Computed values

Pb6ZnS2Se5 (R3m, #160); PET-OMAD-S (machine-learned potential); energy of formation: -0.36 eV per atom